{"compound": "(1 1 0)-oriented CaLa2Zn surface", "space_group": "P4mm, no. 99", "system": "film thickness 10.3 Å", "method": "HSE06", "computed band gap [eV]": 0.00}
{"compound": "Mg2InN", "system": "(11-20) film, about 8 Å thick (on the ordered crystal's own axes), with Al for the outermost In", "method": "HSE06", "computed band gap [eV]": 0.00}
{"compound": "(0 1 0)-oriented Gd2B3C2 surface", "space_group": "Cmmm, no. 65", "system": "film thickness 20.5 Å", "method": "HSE06", "computed band gap [eV]": 0.00}
{"compound": "(1 0 0)-oriented Cr2NiB2 surface", "space_group": "Immm, no. 71", "system": "film thickness 10.6 Å", "method": "r2SCAN", "computed band gap [eV]": 0.00}
{"compound": "In2Ga3P5", "space_group": "I-4m2", "system": "(100) surface, 5.9 Å film", "method": "PBEsol", "computed band gap [eV]": 0.22, "experimental value": "Ga0.6In0.4P (alloy, F-43m): optical gap = 1.85 eV (approximate, 3.5-4 nm film made by ion implantation on GaP(111), optical absorption)"}
{"compound": "Ru2CoCuAl4", "space_group": "P4mm, no. 99", "method": "HISS", "computed band gap [eV]": 0.00}
{"compound": "DyNi2Ge2", "space_group": "I4/mmm, no. 139", "method": "HSE12", "computed band gap [eV]": 0.00}
{"compound": "Co2FeAl", "space_group": "I4/mmm", "method": "PBEsol+DMFT", "computed band gap [eV]": 0.00}